First-principles data

With PBEsol, we obtain for Ag2AuCl6Cs3 (C2/m, #12) a computed bandgap energy of 3.6 eV.

Calculations on F2Lu2OSe (R-3m, #166) (on the lattice of La2OSeF2) with r²SCAN+rVV10 yield a computed bandgap energy of 2.1 eV.

With optPBE-vdW, we obtain for HfN2Nb (P6_3/mmc, #194) (on the lattice of HfZrN2) a computed bandgap energy of 0.0 eV.

With HSE06, we obtain for ordered Hf0.75Zr0.25Se2 (P2/m, #10) a computed bandgap energy of 0.7 eV.

Calculations on C2GaSc4ZnZr2 (I4/mmm, #139) with HSE06 yield a computed bandgap energy of 0.0 eV.

Calculations on As2BaOTi2 (P4/mmm, #123) with WC yield a computed bandgap energy of 0.0 eV.

With HISS, we obtain for LaYSnSe (R3m) a computed bandgap energy of 0.0 eV.

Calculations on Ga2SeSi (I-42d, #122) (+1% biaxial strain in the (100) plane, other dimensions held) with TASK yield a computed bandgap energy of 1.8 eV.

Calculations on Ti3MoAl4 (C2/m) with HSE06 yield a computed bandgap energy of 0.0 eV.

With HSE06, we obtain for AsSeZn (P-3m1, #164) a computed bandgap energy of 0.0 eV.

With r2SCAN, we obtain for Sr4BaTe5 (I4/mmm) a computed bandgap energy of 2.1 eV.

Calculations on AsTi2 (P4/nmm, #129) (on the lattice of Sc2As) with LDA yield a computed bandgap energy of 0.0 eV.

Calculations on CGe4SiSn2 (Fmm2, #42) (+1.6% uniaxial strain along [001]) with HSE06 yield a computed bandgap energy of 0.0 eV.

Calculations on As2In3N (Cmc2_1, #36) with PBEsol+D3(BJ) yield a computed bandgap energy of 0.0 eV.

Calculations on ordered Hg0.75Zn0.25Se0.5Te0.5 (Amm2, #38) with HISS yield a computed bandgap energy of 0.6 eV.

With HISS, we obtain for Pd2Ta (Cmcm, #63) (remark: doubtful) a computed bandgap energy of 0.0 eV.

With HSE06, we obtain for half-Heusler titanium cobalt antimonide (-3% uniaxial strain along [110], other dimensions held) a computed bandgap energy of 1.3 eV.

Calculations on ordered Mg0.5Cd0.5As2 (P222_1, #17) (2 + 2 superlattice) with PBEsol yield a computed bandgap energy of 0.7 eV.

Calculations on Hf2SbW (P4/mmm, #123) with r2SCAN yield a computed bandgap energy of 0.0 eV.

With HSE06, we obtain for ordered K0.25Rb0.75AgSe (I4mm, #107) (+1.8% shear strain between [001] and [110]) a computed bandgap energy of 1.4 eV.

With LDA, we obtain for Ni2Sc2Si (Immm, #71) (-2.25% biaxial strain in the (001) plane, other dimensions held) a computed bandgap energy of 0.0 eV.

With HSE06, we obtain for Zn5S3SeTe (R3m) (+3% biaxial strain in the (10-10) plane, other dimensions held) a computed bandgap energy of 0.8 eV.

With WC+SOC, we obtain for RuV2 (I4/mmm, #139) a computed bandgap energy of 0.0 eV.

With SCAN, we obtain for PdRhTi4 (P4/mmm, #123) (-3% biaxial strain in the (001) plane) a computed bandgap energy of 0.0 eV.